DFT results

HSE12s predicts that the BaNCOI(001) surface (space group Pnma) (17.7 Å thick film) has an ionization energy of 6.4 eV.